Calculated properties

HSE06 on r2SCAN geometries gives an O atom (bonded to 2 In and 1 Zn; 1.79 Å from the defect) at interstitial H (charge -1; as a hydroxyl; nearest metals Zn at 2.1 Å, Zn at 2.4 Å, In at 2.7 Å, In at 2.8 Å and In at 2.9 Å) in a-In-Zn-O (cation ratio In:Zn = 2:1) (remark: such values missed their lab check; a learned potential made the glass; it may ionize in a larger cell; metals trap two of the electrons, and in HSE06 such forms are almost never as stable as charge +1) a ¹⁷O quadrupole coupling constant (C_Q) of -3.00 MHz.
transition-state theory on r2SCAN+rVV10 gives the reaction Hf-O + H2 → Hf-H + H-O of one molecule with one Hf-O bond in a-La2Hf2O7 (at one 1.98 Å bond chosen for a low-energy saddle point, where the Hf under attack has 6 O neighbours and the leaving O has 1 Hf and 2 La, its other bonds lying at 106° and 128° to this one) (remark: not checked against measurements; a learned potential made the glass; other bonds change too; the search is unsure in glasses with a metal; rough, as the saddle's unstable mode wasn't resolved; the attacked bond doesn't fully break; no tunnelling or back reaction) a common logarithm of the rate constant in s⁻¹ at T = 400 °C, given a molecule neighboring the bond of 7.3 and a common logarithm of the rate constant in s⁻¹ at T = 900 °C, given a molecule neighboring the bond of 9.3.
HSE06 ΔSCF on r2SCAN+rVV10 geometries gives a Mo atom (bonded to 4 N, and to 2 O of the surface) of intact adsorbed Mo(NtBu)2(NMe2)2 on hydroxylated monoclinic HfO2(-111), with 2.3 terminal OH and 2.3 bridging OH per nm² (coverage 0.57 per nm²) (remark: its lab check passed, but had no case like this; its calibration, in a metal, may not carry over; less sure for a transition metal in a compound) a binding energy E_b of the molybdenum 3d5/2 level with respect to the vacuum level of the surface without adsorbates (calibrated to one measured line) of 235.92 eV.
one-shot HSE06 on r2SCAN+rVV10 orbitals and geometries predicts that a slab model of the monoclinic ZrO2 (001) surface (P21/c, free-standing, 6 cation layers) (1 Sn_Zr in a bare 2×1 cell of 54 Å², dopants in the first cation layer) (remark: the same calculation in r2SCAN+rVV10 missed its lab check) has a segregation energy from the film's middle (negative if favorable) of -0.118 eV per Sn.
rev-vdW-DF2 gives IrCl(CO)3 adsorbed on Ir(111) precovered with 15.5 Zn per nm² (1.03 nm² cell) (remark: this method missed its lab check on clean surfaces; it may split as it lands) a surface binding energy of the adsorbate, E_b (negative if bound) of -1.39 eV.
optB88-vdW//rev-vdW-DF2 gives Si2H6/Si-terminated CoSi2(111) with an Cl precoverage of 9.0 nm⁻² (cell cross-section 1.12 nm^2) (remark: the same calculation in rev-vdW-DF2 missed its lab check on clean surfaces; the surface itself rearranges; may include a further rebuilding of the surface) a surface binding energy of the adsorbate, E_b (negative if bound) of -0.37 eV and a weakening of adsorption relative to the clean surface (positive if weaker) of 0.06 eV.
HISS predicts that Ga on Al's site next to interstitial H in alpha-Al2O3 (R-3c) (net spin 1 μB at charge 0 and 0 μB at charge -1) (remark: one charge is never the lowest (negative U); such values missed their lab check) has a photon energy of vertical emission on electron capture at charge 0, if radiative of 1.74 eV, a vertical photoionization energy for electron emission from charge state -1 of 6.60 eV, an E_em for hole capture at q = -1 (vertical, if radiative) of 2.85 eV and a vertical photoionisation energy for hole release from charge state 0 of 7.71 eV.
HSE06 ΔSCF on r2SCAN+rVV10 geometries gives an N atom (in C11H24N3Zr; bonded to 2 C and Zr; N-C 1.45 Å, N-Zr 2.06 Å) of reacted ZrCp(NMe2)3 (turned into C11H24N3Zr (with H from the slab, on O)) on OH/NH-terminated β-Si3N4(0001) with 6.0 OH nm⁻² and 6.0 NH nm⁻² (coverage 0.67 × 10¹⁴ cm⁻²) (remark: its lab check passed, but had no case like this; the surface is metastable, as it has a lower form; other products may be lower) a binding energy E_b of the nitrogen 1s level with respect to the vacuum level of the surface without adsorbates (calibrated to one measured line) of 402.82 eV and a N 1s CLS relative to the substrate component of -0.08 eV.
r2SCAN+rVV10 predicts that a neutral Ca atom on Al's site in clean (11-20) surface of AlN (slab area 1.07 nm² per cell) (remark: includes a rearrangement of the surface) has a mean length of the Ca atom's bonds to the host (in the top atomic layer) of 2.42 Å, a mean length of the Ca atom's bonds to the host (in the second atomic layer) of 2.41 Å, a mean length of the Ca atom's bonds to the host (in the third atomic layer) of 2.35 Å and a mean length of the Ca atom's bonds to the host (in the fourth atomic layer) of 2.35 Å.
HSE06 on r2SCAN geometries predicts that an O atom (bonded to 2 Ga and 1 Zn; 2.77 Å from the defect) at interstitial H (charge -1; as H on metal; nearest metals Zn at 1.7 Å, Zn at 1.7 Å, Ga at 2.6 Å, Ga at 3.0 Å and Zn at 3.4 Å) in a-Ga-Zn-O (cation ratio Ga:Zn = 1:1) (remark: such values missed their lab check; a learned potential made the glass; the structure isn't a minimum in HSE06; usually not the lowest form at this charge) has a ¹⁷O quadrupole coupling constant (C_Q) of 5.15 MHz.
r2SCAN on r2SCAN+rVV10 geometries gives one triplet O2 molecule in amorphous SiOₓ with x = 1.75 (modelled as Si40O70) (at one cell's lowest site, centred 3.19 Å from the nearest atom of the undisturbed glass, closest contact O to O 3.10 Å) (remark: not checked against measurements; the glass is a bond-switching model; the search can miss sites where the gas takes an electron or reacts) an incorporation energy E_inc (free-gas reference, negative means bound) of -0.13 eV.
binary-encounter-Bethe (BEB) theory on G0W0 levels//ωB97X-D3(BJ) gives gaseous MoOFCl (name: chlorofluorooxomolybdenum) (remark: not checked against measurements) a total ionization cross section at an incident electron energy of 70 eV of 10.3 Å², a total ionization cross section at an incident electron energy of 100 eV of 10.4 Å², a total ionization cross section at an incident electron energy of 200 eV of 8.68 Å², a total ionization cross section at an incident electron energy of 500 eV of 5.34 Å² and a total ionization cross section at an incident electron energy of 1000 eV of 3.30 Å².
r2SCAN+rVV10 gives a freestanding AlN thin film with (110) surfaces and 10 cation layers derived from the Fm-3m rocksalt structure (2×2 lateral supercell (A = 46 Å²), top and bottom surfaces each carrying 2 HF) (remark: not checked against measurements; sensitive to the arrangement of H; the k-mesh can miss a band edge) an electron affinity measured from the bulk E_C to the mean of the two surface vacuum levels of -0.30 eV.
DD-r2SCAN predicts that interstitial B in α-quartz SiO2 (P3221) (net spin 1 μB at charge +2 and 0 μB at charge +1, in a metastable form at charge +1) (remark: one charge is never the lowest (negative U); one vibration describes it poorly; such values missed their lab check) has a Huang–Rhys factor S for relaxation in charge state +2 from the geometry of charge state +1 of 75, an effective phonon energy ħΩ in charge state +2, along the +2/+1 configuration coordinate of 42 meV, a Huang–Rhys factor S for relaxation in charge state +1 from the geometry of charge state +2 of 78, an effective phonon energy ħΩ in charge state +1, along the +2/+1 configuration coordinate of 29 meV, a spectral width of the emission at T = 0 K (e⁻ capture, initial q = +2) of 0.56 eV and an emission linewidth at 0 K for hole capture by the +1 charge state of 0.69 eV.
a mean-field microkinetic model on rev-vdW-DF2 (worse than guessing on published processes) gives thermal ALD of Rh on Rh(211) from alternating pulses of (η5-C5H5)Rh(CO)2 and O3 (doses: 10 Pa for 2 s then 100 Pa for 10 s, with 5 s purges) (remark: this model missed its lab check; every site acts as a step edge in the model; the precursor already loosens a ligand as it lands; the model has no sink for the precursor's carbon, so any that stays limits growth; crowding rests on a rough rule; saturation is unsure, as dense layers rebuild the surface; self-limited growth) a net GPC (Rh, 200 °C) of 3.8 atoms/nm², a net GPC (Rh, 300 °C) of 4.8 atoms/nm² and a net GPC (Rh, 400 °C) of 4.2 atoms/nm².
r2SCAN-D4/SMD//B3LYP-D4 with 12 explicit outer waters predicts that the dissociation equilibrium [Hf(H3SiO4)(OH)(H2O)5]²⁺ ⇄ H⁺ + [Hf(H3SiO4)(OH)2(H2O)3]⁺ + H2O in aqueous medium (ligand, in any protonation state: silicate) (remark: the same calculation in ωB97M-V/SMD missed its lab check; the method's mean absolute error on like measurements is 2.6 log units) has an acid dissociation exponent at 25 °C of -1.7.